crystal & case & method & remark & stable charge with the Fermi level at the VBM of amorphous Y2O3 [e] & stable charge with the Fermi level at the CBM of amorphous Y2O3 [e] \\
\hline
H_i near the a-Y$_{2}$O$_{3}$/a-SiO$_{2}$ interface & 5.6 Å into amorphous Y$_{2}$O$_{3}$ from interface 2, bonded to 1 O + 1 Y at charge +1 and to 4 Y at charge -2 & HISS & one site in one model; shallow levels aren't counted; its depth differs with its charge & 1 & -1 \\